Simulation summary

isolated slab with 2 metal-atom layers built from bulk P42/nmc Hf$_{0.5}$Zr$_{0.5}$O$_{2}$ in the (110) orientation, hkl in the 3.6 × 3.6 × 5.2 Å setting, alternating-plane Hf/Zr ordering, in-plane lattice free to relax, areas as cut from the crystal, unpassivated by r²SCAN+rVV10 (remark: not checked against measurements; the film left that phase as it relaxed, and what it became depends on the search) -> mean bond distance from surface O to its 2 nearest-neighbor cations 1.96 angstrom, average net atomic charge (Bader) of surface oxygen with 2 cation neighbors -1.22 e, mean bond distance from surface O to its 4 nearest-neighbor cations 2.22 angstrom, average net atomic charge (Bader) of surface oxygen with 4 cation neighbors -1.38 e
free-standing HfO$_{2}$ slab (parent phase: non-polar orthorhombic Pbcn, orientation: (011), cation layers: 8), H$_{2}$O adsorbed on both surfaces at 2 per 38 Å² each, indexed to lattice parameters 4.9, 5.7 and 5.2 Å by r²SCAN+rVV10 (remark: not checked against measurements; sensitive to the arrangement of H) -> mean bond distance from O to its 2 nearest-neighbor cations at the surface where the vacuum level is higher 1.99 angstrom, mean Bader charge q$_{B}$ of oxygen with 2 cation neighbours at the face where the vacuum level is higher -1.28 e, mean bond distance from O to its 3 nearest-neighbor cations at the surface where the vacuum level is higher 2.10 angstrom, mean Bader charge q$_{B}$ of oxygen with 3 cation neighbours at the face where the vacuum level is higher -1.33 e, average bond distance d$_{avg}$ on the higher-vacuum-level face for OH coordinated by 1 cation 1.98 angstrom, average Bader charge of OH bonded to 1 cation on the surface with the higher vacuum level -0.66 e
a free-standing (100) film of 3 cation layers cut from polar orthorhombic (Pca21) ZrO2, polar axis c, bare by r²SCAN+rVV10 (remark: not checked against measurements; it may have no barrier to the lower form; only metastable) -> mean bond distance from O to its 2 nearest-neighbor cations at the surface where the vacuum level is higher 1.97 angstrom, mean Bader charge q$_{B}$ of oxygen with 2 cation neighbours at the face where the vacuum level is higher -1.20 e, mean bond distance from O to its 3 nearest-neighbor cations at the surface where the vacuum level is higher 2.16 angstrom, mean Bader charge q$_{B}$ of oxygen with 3 cation neighbours at the face where the vacuum level is higher -1.36 e